DFT results

## GaAl3P4 in P-43m, Nb on Ga's site, an ordered alloy, with the pure elements as reservoirs
rev-vdW-DF2 with HSE06 band edges results
remark: not checked against measurements
midgap formation energy: 2.09 eV
most stable charge state with the Fermi level at midgap: 0.00 e

## ordered Mg0.5Zn0.5Se in P-4m2, no. 115, Al interstitial (Al_i), ordered alloy, chemical potentials referenced to the elemental phases
HSE06 results
remark: a lower state may be missing; not checked against measurements
midgap formation energy: 1.85 eV
most stable charge state with the Fermi level at midgap: 3 e
energy of formation for net charge +3 with the electron chemical potential at the VBM: -2.56 eV
energy of formation for net charge +1 with the electron chemical potential at the VBM: 1.11 eV
energy of formation for net charge 0 with the electron chemical potential at the VBM: 3.75 eV
energy of formation for net charge -1 with the electron chemical potential at the VBM: 6.54 eV